* Li8Sn (I4/mmm): GGA-PBEsol formation energy from the elements -0.18 eV per atom
* TiPt9Cu2 (I4/mmm), I4/mmm order with 56% unlike pairs: BEEF-vdW (remark: doubtful: it includes the strain energy of another functional's geometry) total energy with respect to the P4/mmm-ordered phase -2.133 meV/atom